{"formula": "hexagonal Ta3W12MoN24", "sg": "P6_3/mcm", "xc": "r²SCAN", "shear modulus [GPa]": 169, "Young's modulus [GPa]": 420}
{"formula": "hexagonal Ti4WC4N", "sg": "P6_3/mmc", "xc": "r²SCAN", "energy of formation [eV/atom]": -1.04}
{"formula": "orthorhombic Ba6ZnSnO2", "sg": "Amm2", "case": "(011) slab", "xc": "r²SCAN", "remark": "on the first side of (011), N next to Ba, H to Ba and O", "barrier to splitting adsorbed NH3 in r2SCAN [eV]": 0.40, "transition-state energy for splitting NH3 in r2SCAN [eV]": -0.25}
{"formula": "tetragonal Zn3BeAl8O16", "sg": "P-4m2", "xc": "HSE", "complexity factor of the electrons in HSE06": 1, "electron mass in HSE06, in the lightest direction [mₑ]": 0.40, "electron mass in HSE06, in the heaviest direction [mₑ]": 0.42, "least vertical distance from the electrons' band to the next, near its edge, in HSE06 [eV]": 2.5, "assured complexity factor of the electrons in HSE06": 1, "assured density-of-states mass of the electrons in HSE06 [mₑ]": 0.40}
{"formula": "cubic Sc2CoGa", "sg": "Fm-3m", "xc": "r²SCAN", "bulk modulus [GPa]": 93}
{"formula": "V10Re3Fe3Sb2", "sg": "Pmm2", "xc": "r²SCAN", "net moment [μB/atom]": 0.24}
{"formula": "ScMg2Ni", "sg": "Cmcm", "xc": "r²SCAN", "net moment [μB/atom]": 0.00}
{"formula": "InBr", "sg": "Fm-3m", "xc": "HSE", "net moment [μB/atom]": 0.00}
{"formula": "La6Ge2RuS14", "sg": "P3", "xc": "r2SCANh", "energy of formation [eV/atom]": -1.90}
{"formula": "rhombohedral TlCrS2", "sg": "R-3m", "case": "(0001) slab", "xc": "r2SCAN+rVV10", "ionization energy [eV]": 3.71}
{"formula": "triclinic Cu2Ga2W3MoO16", "sg": "P1", "xc": "HSE", "calculated band gap [eV]": 4.26}
{"formula": "ZnSiN2", "sg": "I-42d", "xc": "r²SCAN", "bulk modulus [GPa]": 217}
{"formula": "orthorhombic Na6SbAsO6", "sg": "Fmm2", "case": "calcium replacing sodium (Ca_{Na})", "xc": "the study of a defect in HSE06 (with r2SCAN's lattice and size correction)", "defect's donor level by HSE06, below the conduction-band bottom [eV]": 1.00, "defect's acceptor level by HSE06, above the valence-band top [eV]": 3.75, "defect's deepest level by HSE06, from the nearer band edge [eV]": 1.00}
{"formula": "trigonal NiPt2Be3", "sg": "P-3m1", "case": "(01-11) slab", "xc": "r²SCAN", "surface energy [J/m2]": 2.02}
{"formula": "orthorhombic ReRu2Ir", "sg": "Cmcm", "case": "(010) slab", "xc": "r²SCAN", "work function [eV]": 4.68}
{"formula": "tetragonal BaSrSF2", "sg": "I4mm", "xc": "r²SCAN", "net moment [μB/atom]": 0.00}
{"formula": "K6MgTa2(PO4)6", "sg": "P-3", "xc": "G0W0 from r2SCAN", "calculated band gap by G0W0 [eV]": 6.89}
{"formula": "ScNi14Si", "sg": "P4/mmm", "case": "(101) surface", "xc": "r²SCAN", "remark": "on the ScNi7 side of (101), N next to Sc, H to Ni and Sc", "barrier to splitting adsorbed NH3 in r2SCAN [eV]": 0.88, "transition-state energy for splitting NH3 in r2SCAN [eV]": -0.29}
{"formula": "tetragonal LiBaAgSiS4", "sg": "I-4", "xc": "r²SCAN", "volume [Å³/atom]": 22.5}
{"formula": "rhombohedral HfNb3O6", "sg": "R-3", "xc": "r²SCAN", "net moment [μB/atom]": 0.00}
{"formula": "monoclinic Zr3N4 (zirconium(IV) nitride)", "sg": "C2/c", "xc": "r²SCAN", "net moment [μB/atom]": 0.00}
{"formula": "orthorhombic InAl3N4", "sg": "Pmn2_1", "case": "interstitial hydrogen (H_{i})", "xc": "r²SCAN", "volume that one added H atom takes up [Å³]": 8.4, "change of the cell's net moment with one H atom added [μB]": 0.97}
{"formula": "monoclinic PbLu5Y6O18", "sg": "Pm", "xc": "r²SCAN", "energy of formation [eV/atom]": -3.56}
{"formula": "orthorhombic GaTeI", "sg": "Pnma", "xc": "r2SCAN+rVV10", "shear modulus [GPa]": 10.9, "Young's modulus [GPa]": 27.4}
{"formula": "Lu7AgGe4O20", "sg": "P1", "xc": "r²SCAN", "density [g/cm³]": 7.56, "energy above competing phases [meV/atom]": 62, "cohesive energy [eV/atom]": 6.10}
{"formula": "tetragonal ThNiRhAl2", "sg": "P4/nmm", "case": "(112) slab", "xc": "r²SCAN", "adsorption energy of whole CH4 in r2SCAN [eV]": -0.27}
{"formula": "monoclinic Co3NiAlSi3", "sg": "Pm", "case": "(011) slab", "xc": "RPBE", "adsorption energy of C by RPBE [eV]": 2.49}
{"formula": "tetragonal Nb5P4", "sg": "I4/m", "xc": "r²SCAN", "net moment [μB/atom]": 0.00}
{"formula": "trigonal Sc3V6C8", "sg": "P-31m", "case": "(2-1-12) slab", "xc": "r²SCAN", "surface energy [J/m2]": 1.83}
{"formula": "ScIn2O2", "sg": "R-3m", "xc": "r²SCAN", "volume [Å³/atom]": 17.1}
{"formula": "triclinic AlZr3Ti5WO20", "sg": "P-1", "xc": "DD-r2SCANH with spin-orbit coupling", "calculated band gap [eV]": 2.28}
{"formula": "monoclinic Sr2CoRuO6", "sg": "C2/m", "xc": "r²SCAN", "volume [Å³/atom]": 11.9}